Calculated properties

formula & system & method & remark & result \\
\hline
Ga DB backed by three As atoms near the In$_{0.5}$Ga$_{0.5}$As(110)/Al$_{2}$O$_{3}$ interface & 1.2 Å into the In0.5Ga0.5As from interface 1, the upper (110) face of In0.5Ga0.5As against Al2O3, total charge 0, reaction: Ga-H + H2O → Ga-OH + H2 & HISS & one path at one site in one model; the products have a lower arrangement; not checked against measurements & energy of the transition state relative to the final state 0.90 eV; E$_{FS}$ − E$_{IS}$ -0.01 eV \\
Si(110), with one H on each top Si atom & etch step (*Si)(*SiH)2Si(OH) + H2O(g) + NH3(g) → (*SiH)2Si(OH)2 + *SiH + NH3(g) (H2O breaking the Si-Si back bond, with NH3 as the proton's relay), 1.25 nm² cell & HSE06-D3(BJ)//r2SCAN+rVV10 with a CCSD(T) cluster correction & r2SCAN+rVV10 missed its lab check on barriers; a higher saddle may lie on the way; the saddle covers only a later part of the step; the saddle covers only part of the step & E$_{a}$,rev (from adsorbed products) 1.60 eV \\
α-cristobalite SiO$_{2}$(101) with a single-silanol density of 4.9 nm⁻² & reaction O-Ga(NMe2)2* + NH3 → O-Ga(NH2)(NMe2)* + HNMe2 (co-reactant's ligand exchange; following O-H* + Ga(NMe2)3 → O-Ga(NMe2)2* + HNMe2; the grafted Ga is bonded to one O and one OH of the surface), 1.63 nm² cell & r2SCAN+rVV10 & this method missed its lab check on barriers; a barrierless path may exist; a higher saddle may lie on the way; the saddle covers only a later part of the step; the saddle covers only part of the step & activation barrier for the reverse reaction, starting from the adsorbed products 0.17 eV \\
Ga DB backed by three N atoms near the Al$_{0.25}$Ga$_{0.75}$N(0001)/Al$_{2}$O$_{3}$ interface & 0.9 Å into the Al0.25Ga0.75N from interface 1, the Ga face, (0001), of Al0.25Ga0.75N against Al2O3, total charge 0, reaction: among the atoms of Ga-F + H2O, a step that breaks Ga-F, O-Al, Al-F and O-H and forms O-H, Al-O and Al-F & RPBE & one path at one site in one model; a more direct path may be much lower; not checked against measurements & energy of the transition state relative to the final state 1.05 eV \\
normal Hf–O bond near the HfO$_{2}$/Ge interface on the (001) face & 1.8 Å into the amorphous HfO2 from interface 1, the upper (001) face of Ge against HfO2, total charge 0, reaction: among the atoms of Hf-O + H2O, a step that breaks Ge-Ge, O-Hf, O-Hf, Hf-O and O-H and forms Ge-O, Hf-O, Hf-O and O-H & RPBE & one path at one site in one model; a more direct path may be much lower; an end point may not be fully relaxed; not checked against measurements & energy of the transition state relative to the final state 2.37 eV \\
(0001)-oriented beta-Si$_{3}$N$_{4}$ with surface concentrations of 6.0 NH$_{2}$/nm2 and 6.0 NH/nm2 & reaction N-SiH3* + N2H4 → N-SiH2(NHNH2)* + H2 (co-reactant's ligand exchange; following N-H* + SiH3(NiPr2) → N-SiH3* + HNiPr2; the grafted Si is bonded to one NH of the surface), 1.50 nm² cell & HSE06-D3(BJ)//r2SCAN+rVV10 & r2SCAN+rVV10 missed its lab check on barriers; a higher saddle may lie on the way; the saddle covers only a later part of the step; the saddle covers only part of the step & activation barrier for the reverse reaction, starting from the adsorbed products 1.35 eV \\
SiO$_{2}$ on pseudomorphic Si$_{0.5}$Ge$_{0.5}$(001) with the in-plane lattice constant of Si & Si dangling bond (backed by two Si and one Ge, a centre of the Pb family) near the interface, 0.9 Å into the Si0.5Ge0.5 from interface 1, total charge 0, reaction: Si-F + H2O → Si-OH + HF & HSE06 & one path at one site in one model; not checked against measurements & energy of the transition state relative to the final state 0.97 eV \\
(2×1) Si$_{0.5}$Ge$_{0.5}$(100) with one chlorine atom chemisorbed on each atom of the surface dimers & etch step (*Ge)SiCl3 + *Ge-Cl → *Ge + *Ge + SiCl4(g) (SiCl4 leaving, with a neighbour's Cl; once the site has reacted with 2 Cl2), at the Si that starts bonded to Cl at 2.07, Cl at 2.07, Cl at 2.08, Cl at 2.68 and Ge at 2.55 Å, whose 2.55 Å bond breaks, 1.22 nm² cell & HSE06-D3(BJ)//r2SCAN+rVV10 & r2SCAN+rVV10 missed its lab check on barriers; includes the strain of a crowded layer; may include the relief of strain in an etched pit; one random arrangement of the alloy & E$_{a}$,rev (from adsorbed products) 2.01 eV \\
bare bixbyite Y2O3(111) & ligand transfer O* + COF2 → O-COF* + F*, which hands F to a top Y atom (originally bonded to 5 O), 1.94 nm² cell & RPBE//r2SCAN+rVV10 & not checked against measurements; a higher saddle may lie on the way; the saddle covers only a later part of the step; the saddle covers only part of the step & activation barrier in the reverse direction 1.28 eV \\
V_O near the interfaces of SiO$_{2}$ on polar-terminated Al$_{0.25}$Ga$_{0.75}$N & 5.9 Å into the amorphous SiO2 from interface 1, the metal face, (0001), of Al0.25Ga0.75N against SiO2, total charge 0, reaction: among the atoms of Si-Si + a free H atom, a step that forms Si-H & HSE06 & one path at one site in one model; a more direct path may be much lower; a doubtful saddle; no saddle lies above both ends; not checked against measurements & energy of the transition state relative to the final state 3.23 eV \\
fluorinated monoclinic ZrO$_{2}$($\bar{1}$11) carrying 18.0 F per square nanometre & etch step HBr(g) → Br (on 1 Zr) + H (on 1 O), with the surface's Zr-F and Zr-F formed, and O-Zr and Zr-F parted (HBr splitting its H-Br bond, starting over Zr and O), 1.33 nm² cell & RPBE//r2SCAN+rVV10 & not checked against measurements; a higher saddle may lie on the way; a lower path may exist; the saddle covers only a later part of the step; the saddle covers only part of the step; the surface is metastable, as it has a lower form & backward activation energy E$_{a}$,b -0.07 eV \\